AlN (aluminum nitride) (P63mc), lithium interstitial at a perfect basal screw dislocation with b = 1/3⟨11-20⟩, Burgers vector 1/3⟨11-20⟩, line along ⟨11-20⟩, core structure: shuffle set, in the middle of a six-membered ring, one defect per 12.4 Å of line by DFT-r2SCAN -> nearest-neighbour distance of Li in the bulk, charge state +1 1.92 angstrom, Löwdin atomic charge on Li in the bulk (q = +1) 0.85 e